1. CdZn4Se4Te [I-4m2], (100) surface, 6.2 Å film: HSE06 calculated bandgap energy 2.33 eV
2. Y2RhSn (010) [P21/m], t_film = 7.7 Å: TM calculated bandgap energy 0.00 eV
3. BeTlSbCl6 [P3], 2D sheet, 1L nanosheet: HSE06 calculated bandgap energy 4.08 eV
4. Sr2PtZn [P21/m]: HSE06 calculated bandgap energy 0.00 eV
5. Ta2NbAsP2, thin (010)-oriented layer, film thickness ca. 15 Å, Miller–Bravais indices {10-10} in the hexagonal parent, Mo substitution at the outermost Ta positions: PBEsol calculated bandgap energy 0.00 eV
6. PdPtAg2O4 [P2/m]: r2SCAN calculated bandgap energy 0.22 eV
7. Tl2MnSnCl6 (11-20) [R-3], t_film = 11.1 Å: PBEsol+DMFT (remark: not the ground state) calculated bandgap energy 3.39 eV
8. Al6P5Sb (100) [C2], t_film = 17.7 Å: PBEsol+D3(BJ) calculated bandgap energy 0.76 eV